Simulation summary

Within EAM (force field), the Co-Ni-Fe compound CoNi3Fe4 (R3m, #160) is found to have a shear modulus (Hill average) of 48.79 GPa, a Young's modulus (Hill average) of 131.6 GPa, an elastic constant C11 of 258.8 GPa, an elastic constant C12 of 104.6 GPa, an elastic constant C13 of 72.34 GPa and an elastic constant C33 of 284.0 GPa.

the Fe-Mn-Co compound Fe14MnCo (I4/mmm, #139) was studied in MACE-MPA-0 (machine-learned potential), where its volume equals 11.8 Å³ per atom.

ordered As2S1.5Te1.5 (Cm, #8) (using the Sb4S3Te3 cell parameters) was studied in B3LYP, where its calculated band gap equals 1.08 eV.

4H-elemental silver (uniaxially strained by -2% along [11-20]) was studied in DFT-PBEsol, where its density of states within about 0.2 eV of the Fermi level equals 0.269 states/eV per atom, its mean Fermi velocity equals 13.72 10⁵ m/s, its energy relative to the unstrained cell equals 2.633 meV/atom and its uniaxial stress, positive in tension equals -2.839 GPa.